First-principles data

* KPt2Se3 (space group R-3m): DFT-HSE06 calculated band gap 1.50 eV
* Li4Cd5Bi5 (space group R3m): r2SCAN+rVV10 density 6.98 g/cm^3, energy relative to competing phases 31 meV atom⁻¹, energy of cohesion 2.09 eV atom⁻¹, DOS at the Fermi level 0.20 per eV per atom
* ZrTa4N5 (space group R-3m): DFT-r2SCAN E_f -1.37 eV atom⁻¹
* Rb2SnTeO6 (space group P-31c): r2SCAN+rVV10 mean atomic volume 16.6 Å³/atom